Simulation summary

* Fe5Si (P-62m, #189), +1% biaxial strain in the (0001) plane, other dimensions held: PBEsol+DMFT largest lasting moment of a d shell in the paramagnet 0.825 μB, largest instantaneous moment of a d shell 1.942 μB, mass enhancement of the quasiparticles 2.105
* Zn2CrSe4 (P-42m, #111): PBEsol+DMFT largest lasting moment of a d shell in the paramagnet 2.201 μB, largest instantaneous moment of a d shell 2.679 μB